Calculated properties

Formula; Space group; System; Functional; Energy difference ΔE with respect to the unstrained lattice [meV atom⁻¹]; Uniaxial normal stress (compression negative) [GPa]
WMo3Se8; Pmm2; +2.25% axial strain in the [100] direction; rev-vdW-DF2; 4.951; 3.446